{"compound": "W5Au", "space_group": "Cmmm", "method": "EAM (force field)", "Hill-averaged shear modulus G_H [GPa]": 115.3, "E_Hill [GPa]": 302.4, "VRH Poisson's ratio": 0.311, "longitudinal sound velocity v_l (polycrystalline) [km/s]": 4.737, "transverse sound velocity v_t of the polycrystalline aggregate [km/s]": 2.481, "elastic Debye temperature θ_D [K]": 324.6}
{"compound": "Ga1 In2 P2 Sb1", "space_group": "Cm, No. 8", "method": "PBEsol", "Hill-averaged shear modulus G_H [GPa]": 31.21, "E_Hill [GPa]": 79.88, "VRH Poisson's ratio": 0.280, "empirically estimated Vickers hardness [GPa]": 4.713, "longitudinal sound velocity v_l (polycrystalline) [km/s]": 4.469, "transverse sound velocity v_t of the polycrystalline aggregate [km/s]": 2.471}
{"compound": "Ge1 N2 Na2", "space_group": "I4/mmm, No. 139", "method": "PET-OMat-S (machine-learned potential)", "Hill-averaged shear modulus G_H [GPa]": 18.01, "E_Hill [GPa]": 46.51, "VRH Poisson's ratio": 0.291}
{"compound": "Bi4 S1 Se1 Te4", "space_group": "P2/m, No. 10", "method": "LDA", "Hill-averaged shear modulus G_H [GPa]": 23.85, "E_Hill [GPa]": 59.60, "frequency of the highest optical mode at Γ in the computed cell [cm⁻¹]": 181.2, "VRH Poisson's ratio": 0.249}
{"compound": "Bi2 La2 O4 S1 Se1", "space_group": "Pm, No. 6", "method": "MACE-MPA-0 (machine-learned potential)", "Hill-averaged shear modulus G_H [GPa]": 20.88, "E_Hill [GPa]": 56.31, "frequency of the highest optical mode at Γ in the computed cell [cm⁻¹]": 409.0, "mixing energy relative to LaBiO2Se and LaBiO2S in the P21/m structure [meV/atom]": 1.724, "VRH Poisson's ratio": 0.348, "longitudinal sound velocity v_l (polycrystalline) [km/s]": 3.612}
{"compound": "Hf1 Pd2 Pt1", "space_group": "P4/mmm, No. 123", "method": "MACE-MPA-0 (machine-learned potential)", "Hill-averaged shear modulus G_H [GPa]": 102.4, "E_Hill [GPa]": 265.9, "C11 [GPa]": 344.9, "C12 [GPa]": 163.8, "C13 [GPa]": 161.2, "C33 [GPa]": 312.7}
{"compound": "Al1 Mo1 Pt2", "space_group": "P4/mmm, No. 123", "method": "MACE-MPA-0 (machine-learned potential)", "Hill-averaged shear modulus G_H [GPa]": 83.74, "E_Hill [GPa]": 223.6, "C11 [GPa]": 323.9, "C12 [GPa]": 191.9, "C13 [GPa]": 190.8, "C33 [GPa]": 256.1}
{"compound": "Nb1 Ru3 Si4", "space_group": "R3, No. 146", "method": "SevenNet-l3i5 (machine-learned potential)", "Hill-averaged shear modulus G_H [GPa]": 59.01, "E_Hill [GPa]": 157.1, "C11 [GPa]": 231.9, "C12 [GPa]": 114.4, "C13 [GPa]": 105.6, "C33 [GPa]": 283.1}